Q: What does r²SCAN give for the arsenic–chromium anti-site defect pair in antiperovskite Cr3AsN (charge: 0)?
A: The formation energy of a close antisite pair is 3.82 eV.

Task: estimate the r²SCAN result for the germanium–tin anti-site defect pair in tetragonal Zn2SnGeAs4 (space group I-4) (charge: 0).
Answer: formation energy of a close antisite pair 0.03 eV

Task: estimate the r²SCAN result for the boron–nickel anti-site defect pair in tetragonal LaNiBN (space group P4/nmm) (charge: 0).
Answer: formation energy of a close antisite pair 1.89 eV

Q: What does r²SCAN+rVV10 give for Pb and Se on each other's sites in PbSe (space group Cmcm) (charge: 0)?
A: The formation energy of a close antisite pair is 3.59 eV.

Q: What does r²SCAN give for B and Rh on each other's sites in Ca2Rh5B4 (space group Fmmm) (charge: 0)?
A: The formation energy of a close antisite pair is 2.45 eV.

Q: What does r²SCAN give for the barium–bismuth anti-site defect pair in Aurivillius-phase BaBi2Ta2O9 (space group I4/mmm) (charge: 0) (remark: Another defect let the crystal relax to a form that is 12 meV per atom lower, so the crystal is unstable at 0 K)?
A: The formation energy of a close antisite pair is -0.01 eV.

Q: What does r²SCAN give for Ge and N on each other's sites in Ge3N4 (space group P31c) (charge: 0) (remark: ends as another defect, in which an exchanged atom lies far from the site that it was given)?
A: The formation energy of a close antisite pair is 6.84 eV.

Q: What does r²SCAN give for Ga and Zn on each other's sites in Mg3ZnGa (space group C2/m) (charge: 0)?
A: The formation energy of a close antisite pair is -0.02 eV.

Q: What does r²SCAN give for La and S on each other's sites in LaS2 (space group Pnma) (charge: 0) (remark: ends as another defect, in which an exchanged atom lies far from the site that it was given)?
A: The formation energy of a close antisite pair is 6.24 eV.

Task: estimate the r²SCAN result for the gallium–palladium anti-site defect pair in L21 ScPd2Ga (charge: 0).
Answer: formation energy of a close antisite pair 1.13 eV

Task: estimate the r²SCAN+rVV10 result for the molybdenum–tungsten anti-site defect pair in hexagonal W7MoSe16 (space group P-6m2) (charge: 0).
Answer: formation energy of a close antisite pair 0.00 eV

Task: estimate the r²SCAN result for the aluminum–iron anti-site defect pair in full-Heusler Co2FeAl (charge: 0).
Answer: formation energy of a close antisite pair 0.34 eV

Task: estimate the r²SCAN result for the barium–magnesium anti-site defect pair in MgZn2-type BaMg2 (charge: 0).
Answer: formation energy of a close antisite pair 1.22 eV

Task: estimate the r²SCAN+rVV10 result for N and O on each other's sites in C9H17NO6 (space group P21) (charge: 0).
Answer: formation energy of a close antisite pair 1.27 eV

Task: estimate the r²SCAN result for the germanium–zirconium anti-site defect pair in triclinic CaZrGeO5 (space group P-1) (charge: 0).
Answer: formation energy of a close antisite pair 1.60 eV

Q: What does r²SCAN give for the arsenic–gallium anti-site defect pair in CuPt-ordered Ga2AsP (charge: 0)?
A: The formation energy of a close antisite pair is 2.77 eV.

Task: estimate the r²SCAN+U result for the barium–cobalt anti-site defect pair in rhombohedral Ba2CoB6O12 (space group R-3) (charge: 0).
Answer: formation energy of a close antisite pair 3.22 eV

Q: What does r²SCAN+rVV10 give for the oxygen–lead anti-site defect pair in β-PbO (charge: 0) (remark: ends as another defect, in which an exchanged atom lies far from the site that it was given)?
A: The formation energy of a close antisite pair is 8.44 eV.

Q: What does r²SCAN+rVV10 give for the antimony–tin anti-site defect pair in orthorhombic SrSn3Sb4 (space group Pnma) (charge: 0)?
A: The formation energy of a close antisite pair is 0.03 eV.

Q: What does r²SCAN give for the copper–silicon anti-site defect pair in orthorhombic Hf2CuSi4 (space group Cmcm) (charge: 0)?
A: The formation energy of a close antisite pair is 0.73 eV.

Q: What does r²SCAN+U give for the aluminum–vanadium anti-site defect pair in monoclinic Al2V4O9 (space group C2/c) (charge: 0)?
A: The formation energy of a close antisite pair is 0.04 eV.

Q: What does r²SCAN+rVV10 give for Al and In on each other's sites in InAlAs2 (space group R3m) (charge: 0)?
A: The formation energy of a close antisite pair is -0.24 eV.

Q: What does r²SCAN+rVV10 give for the aluminum–gallium anti-site defect pair in rhombohedral Ga4AlSb5 (space group R3m) (charge: 0)?
A: The formation energy of a close antisite pair is 0.01 eV.

Task: estimate the r²SCAN result for the sodium–neodymium anti-site defect pair in triclinic NaNd(SO4)2 (space group P-1) (charge: 0).
Answer: formation energy of a close antisite pair 1.26 eV